Calculated properties

When Ge on Si's site in 3C-SiC [F-43m] (neutral, 1e20 defects/cm³) is calculated with r²SCAN + T-matrix and Boltzmann transport (remark: this method missed its lab check; may not be converged in the phonon mesh), the κL (300 K, boundary MFP 20 nm) is 31.2 W m-1 K-1, the κL (300 K, boundary MFP 100 nm) is 70.6 W m-1 K-1 and the κL (300 K, boundary MFP 1000 nm) is 125 W m-1 K-1.